Crystal; Symmetry; Functional; Formation energy from the elements [eV/atom]
La₂RuFeSi₄; Amm2; RPA@r2SCAN; -0.7
scandium orthoaluminate; R-3c; RPA@r2SCAN; -3.5
ZrPtS3Se; Pm; SCAN+rVV10; -1.1
InGeSb; R3m; MS1; 0.1